Computed values

1. Si–C bond cleavage by aqueous HF2⁻ in the low-k organosilicate cluster model SiF3-CH3, 1 further explicit water, etchant at 1 mol/L, associative path: DLPNO-CCSD(T)/CBS//B3LYP-D4 plus ωB97M-V/SMD solvation (remark: this method missed its lab check; the change with temperature is unreliable; B3LYP-D4 and ωB97M-V disagree, so the saddle may be misplaced; with so few waters the separated reactants lie too high, so the etchant seems too reactive) log10 of the Eyring rate per bond in s⁻¹ (80 °C, 1 mol/L of etchant) -8.4
2. Ga-doped wurtzite Al0.67Sc0.33N with Ga on 8.33% of cation sites, (0001) thin film, in-plane biaxial strain 0%, one Al28Sc16Ga4N48 quasirandom supercell, homogeneous ferroelectric switching along the path through the planar h-BN-like configuration: r2SCAN+rVV10 (remark: not checked against measurements) switching barrier 244.8 meV per formula unit, energy of the reversed state relative to the start, with the dopants left in place 2.0 meV per formula unit
3. breaking of the Si-N bond in a cluster model of SiCN, Si(CH3)(OH)2-NHSiH3, on reaction with HF in the aqueous phase, explicit solvation by 3 further H2O, 1 mol dm⁻³ etchant, by an associative mechanism: PBE0-D3(BJ)/SMD//B3LYP-D4 (remark: this method missed its lab check; the change with temperature is unreliable; ωB97M-V's Si-N barriers are far below those from measured etch rates) log10 of the Eyring rate per bond in s⁻¹ (80 °C, 1 mol/L of etchant) 3.6
4. Ga-Zn-O in the amorphous phase (Ga:Zn at. ratio 1:5), Zn atom (with a share of the trapped electrons; neighbours O at 1.92 and 2.00 Å; nearest metal Ga at 2.34 Å; 4.21 Å from the defect) at an O vacancy holding one H (charge -1; as H on metal; the missing O was bonded to 2 Ga and 1 Zn; nearest metals Ga at 1.7 Å, Zn at 1.8 Å, Ga at 2.5 Å, Zn at 3.1 Å and Zn at 3.3 Å): DFT (r2SCAN) (remark: a learned potential made the glass; metals trap two of the electrons, and in HSE06 such forms are almost never as stable as charge +1) gain of s electrons in the atom's sphere (relative to the same atom without the defect) 0.13
5. Cu2O(100) with a bridging OH density of 5.6 nm⁻², as a model of the native oxide on Cu, reaction [C2H5O]* + HfCl4 → Cl* + [C2H5O]HfCl3 at a full inhibitor layer of ethanol (bound by EtOH + OH* → C2H5O* + H2O; 5.6 per nm²), slab cell with a surface area of 1.43 nm²: HSE06-D3(BJ)//r2SCAN+rVV10 (remark: not checked against measurements; other bonds change too) reaction energy (from the separated reactants to the adsorbed products) -1.37 eV
6. W-substituted orthorhombic Pca2_1 HfO2 (W on 12.5% of cation sites) compensated by vacancies on 6.25% of cation sites, no applied stress, one SQS realization with cell contents Hf26W4O64: DFT-PBEsol mean static permittivity (at fixed strain) 25.8, static permittivity along the long axis a (at fixed strain) 21.7, static permittivity along b (at fixed strain) 28.0, static permittivity along the polar axis c (at fixed strain) 27.8
7. loss of O⁻ from MnOCl on gas-phase electron attachment to leave neutral MnCl: PBE0-D3(BJ)//ωB97X-D3(BJ) (remark: not checked against measurements) thermochemical threshold energy at 0 K 2.57 eV
8. clean TiN(100) surface, reaction [C2H3O2]* + MoF6 → F* + [C2H3O2]MoF5* at a full inhibitor layer of acetic acid (bound by AcOH → C2H3O2* + ½ H2; 5.6 per nm²), less one molecule per cell,, slab cell with a surface area of 1.78 nm²: optB88-vdW//r2SCAN+rVV10 (remark: not checked against measurements) transition-state energy (relative to the separated reactants) -1.48 eV, activation barrier (from the adsorbed state) 1.99 eV
9. a-InGaZnO4 obtained at a quenching rate of 3 K ps⁻¹, Zn atom (bonded to 4 O and 1 H; to 4 O without the defect; 1.87 Å from the defect) at interstitial H (charge -1; as H on metal; nearest metals Zn at 1.7 Å, Zn at 1.9 Å, In at 2.2 Å, Ga at 2.7 Å and Ga at 3.1 Å): DFT (r2SCAN) (remark: such values missed their lab check; a learned potential made the glass; usually not the lowest form at this charge; includes a lasting rearrangement of the glass) quadrupole coupling C_Q of ⁶⁷Zn -12.2 MHz, field-gradient asymmetry η 0.56
10. P42/nmc-phase Hf0.5Zr0.5O2 whose cation sites are 6.25% Y and whose O sites are 1.56% vacant, the vacancies compensating the dopant, +3% biaxial strain relative to the polar phase's (001) plane, lowest-energy orientation for this phase, one Hf15Zr15Y2O63 SQS cell: DFT (LDA) (remark: not checked against measurements; the tetragonal cell is distorted, and is tetragonal only on average) mean optical permittivity 5.08
11. In-Ga-O in the amorphous phase (In:Ga at. ratio 1:1), O atom (neighbours Ga at 1.82 Å (which has 4 O), Ga at 1.93 Å (5 O), In at 2.20 Å (5 O)), quenched, defect-free, sample ID 2, 1 eV broadening applied, energy calibrant: measured ZnO peak: r2SCAN with half a core hole (remark: such values missed their lab check; a learned potential made the glass) onset of the O K-edge absorption (where the cross-section reaches 0.25 Mb) 532.41 eV, centroid of the O K-edge absorption (over 528 to 548 eV) 539.20 eV, peak energy of the O K-edge absorption (1st of 4 peaks) 535.2 eV, peak energy of the O K-edge absorption (2nd of 4 peaks) 539.8 eV, peak energy of the O K-edge absorption (3rd of 4 peaks) 541.4 eV, peak energy of the O K-edge absorption (4th of 4 peaks) 545.2 eV
12. an isolated pair of neutral Ca and Rh atoms, lowest electronic state found, spin-unrestricted: scalar-relativistic r2SCAN net number of unpaired spins (0.6 Å apart) 1, net number of unpaired spins (0.7 Å apart) 1, net number of unpaired spins (0.8 Å apart) 1, net number of unpaired spins (0.9 Å apart) 1, net number of unpaired spins (1 Å apart) 1, net number of unpaired spins (1.1 Å apart) 1
13. the gas-phase reaction cyclo[C(CH(CH3)2)CH2CH2C(CH3)CHCH] → cyclo[C(C(CH3)2)CH2CHC(CH3)CHCH] + H2: r2SCAN+rVV10//PBE0-D3(BJ) (remark: not checked against measurements) reaction enthalpy at 298 K 99.3 kJ/mol
14. SiBr3CH3* → SiBr3* + CH3* on the Si-terminated (10-11) surface of hexagonal MoSi2: optB88-vdW//rev-vdW-DF2 (remark: the same calculation in rev-vdW-DF2 missed its lab check) activation barrier from the adsorbed reactant 1.82 eV, energy of the transition state relative to the gas-phase reactant 1.15 eV
15. Si(100)-(2×1) with two H atoms per dimer, one at each end, Al atom (in C4H10AlO; bonded to O and C, and to Si of the surface) of the adsorbed product of the step Si-H* + AlMe2(OiPr) → Si-AlMe(OiPr)* + CH4, coverage 0.85 × 10¹⁴ cm⁻²: r2SCAN ΔSCF on r2SCAN+rVV10 geometries (remark: not checked against measurements; the product may have lower forms) core-level Al 2p3/2 binding-energy shift (relative to Al bonded to O and 2 C in gaseous AlMe2(OiPr)) -1.27 eV, initial-state part of the Al 2p3/2 shift (relative to Al bonded to O and 2 C in gaseous AlMe2(OiPr)) 0.82 eV, final-state (screening) part of the Al 2p3/2 shift (relative to Al bonded to O and 2 C in gaseous AlMe2(OiPr)) -2.09 eV
16. reaction Mo((CH3)3CN)(NH2)* → Mo((CH3)3CNH)(NH)* on Mo/N-terminated β-Mo2N(001): RPBE//rev-vdW-DF2 (remark: the program warned about an electronic state; a much lower path may exist) activation barrier from the adsorbed reactant 2.63 eV
17. interstitial H near the interfaces of ZrO2 over SiO2 on Si(001), d = 6.5 Å into Si from interface 1, upper SiO2/Si(001) face, 2-fold Si coordination for q = +1, 1-fold for q = -1: DFT (r2SCAN) (remark: one site in one model; a metastable level in HSE06; the same calculation in HSE06 missed its lab check) transition level above valence band of Si (0/-1) 0.53 eV
18. the gas-phase dissociative electron attachment e⁻ + MoClBr4 → MoBr4 + Cl⁻: B2GP-PLYP-D3(BJ)//ωB97X-D3(BJ) (remark: not checked against measurements) thermochemical threshold energy at 0 K -1.46 eV
19. (CH3)3CN/Mo5Si3(110) adlayer system with Si termination, lateral cell area: 1.68 nm²: r2SCAN+rVV10//rev-vdW-DF2 (remark: not checked against measurements) mean formation energy per adsorbate (0.6 per nm², against CH4(g), NH3(g) and H2(g)) 1.76 eV, mean formation energy per adsorbate (1.2 per nm², against CH4(g), NH3(g) and H2(g)) 1.76 eV, mean formation energy per adsorbate (1.8 per nm², against CH4(g), NH3(g) and H2(g)) 1.76 eV, mean formation energy per adsorbate (2.4 per nm², against CH4(g), NH3(g) and H2(g)) 1.84 eV, mean formation energy per adsorbate (3.0 per nm², against CH4(g), NH3(g) and H2(g)) 2.03 eV, mean formation energy per adsorbate (3.6 per nm², against CH4(g), NH3(g) and H2(g)) 2.27 eV
20. Sb adsorbed on free-standing monolayer 1T-SnSe2: rev-vdW-DF2 (remark: such values missed their lab check) transition level above valence band (+2/+1) -0.26 eV, transition level below conduction band (+2/+1) 0.98 eV, transition level relative to the vacuum level (+2/+1) -6.44 eV
21. an N vacancy near the interface of amorphous Al2O3 on amorphous Si3N4, 0.2 Å into the amorphous Si3N4 from interface 2, at a site bonded to 2 Al + 2 Si: hybrid DFT (HSE06) (remark: one site in one model; the defect moves or rebonds away from this site; includes a wider rearrangement of the stack; this method missed its lab check) effective correlation energy U (charge +1) 0.72 eV
22. germanium dangling bond with two Si back-bonds and one Ge back-bond near the SiO2/Si0.75Ge0.25(001) interface, Si0.75Ge0.25 relaxed, 0.9 Å into the Si0.75Ge0.25 from interface 1, total charge +1, reaction: Ge-H + H in a bond of the channel → bare Ge + H2: r2SCAN + transition-state theory with a kT/h prefactor (remark: one path at one site in one model; the same calculation in HSE06 missed its lab check) log10 of the zero-point-corrected forward rate per second (at 125 °C) 2.1, log10 of the zero-point-corrected forward rate per second (at 400 °C) 6.7, log10 of the zero-point-corrected reverse rate per second (at 125 °C) 10.9, log10 of the zero-point-corrected reverse rate per second (at 400 °C) 12.0
23. gas-phase reaction YCl2(NCO) → YCl2 + NCO: ωB97M-V//PBE0-D3(BJ) (remark: not checked against measurements) bond dissociation enthalpy at 298 K 516.2 kJ/mol, Gibbs energy of reaction at 298 K and 1 bar 470 kJ/mol, Gibbs energy of reaction at 500 K and 1 bar 437 kJ/mol, Gibbs energy of reaction at 700 K and 1 bar 403 kJ/mol
24. InGaZnO4 (R3m) containing 1.4×10²¹ cm⁻³ of Zr_In defects (11.1% of In sites), crystal with Ga and Zn segregated by layer, superlattice of neutral dopant atoms, dopant-free r2SCAN cell parameters: DFT (r2SCAN) (remark: not checked against measurements) mean linear lattice strain if the cell were freed 0.197 %, lattice strain along c if the cell were freed -0.009 %, lattice strain perpendicular to c if the cell were freed 0.300 %, linear lattice strain per dopant density 1.45 Å³, calculated change in the band gap from the dopants' lattice strain alone -0.018 eV